| Crystal | Symmetry | Functional | Formation enthalpy [eV per atom] | measured |
|---|---|---|---|---|
| AuZn3 | Pm-3m | AM05 | -0.1 | AuZn3 (Pm-3n): formation enthalpy -93.8 kJ/mol (298 K) |